We ran r2SCAN+SOC on hole-type charge carriers in Ba3 Bi2 O6 in No. 139 (remark: The undoped crystal's own electrons and holes change the coefficient by 10 μV/K or more up to 10¹⁸ per cm³ at 600 K and up to 10¹⁹ at 900 K, and the second set's often at heavier doping and lower temperature too. Those values hang on the gap, and on giving electrons and holes the same relaxation time. r2SCAN usually makes a gap too narrow. HSE06 gives these bands a gap of 1.01 eV) and found that its Seebeck coefficient at 600 K (doping 1e+18 per cm³) is 478 μV/K, its Seebeck coefficient at 600 K (doping 1e+19 per cm³) is 303 μV/K and its Seebeck coefficient at 600 K (doping 1e+20 per cm³) is 111 μV/K.

When electrons in Pb2O3 in Cmcm is calculated with HSE06+SOC, the Seebeck coefficient at 600 K (doping 1e+18 per cm³) is -485 μV/K, the Seebeck coefficient at 600 K (doping 1e+19 per cm³) is -290 μV/K and the Seebeck coefficient at 600 K (doping 1e+20 per cm³) is -120 μV/K.

We ran r2SCAN+SOC on hole-type charge carriers in Ge1 O5 Sn3 in No. 4 and found that its Seebeck coefficient at 600 K (doping 1e+18 per cm³) is 577 μV/K, its Seebeck coefficient at 600 K (doping 1e+19 per cm³) is 380 μV/K, its Seebeck coefficient at 600 K (doping 1e+20 per cm³) is 196 μV/K and its Seebeck coefficient at 600 K (doping 1e+21 per cm³) is 72 μV/K.

When electrons as charge carriers in Ge1 O4 Sn1 in No. 65 is calculated with HSE06+SOC, the Seebeck coefficient at 600 K (doping 1e+18 per cm³) is -400 μV/K, the Seebeck coefficient at 600 K (doping 1e+19 per cm³) is -210 μV/K and the Seebeck coefficient at 600 K (doping 1e+20 per cm³) is -68 μV/K.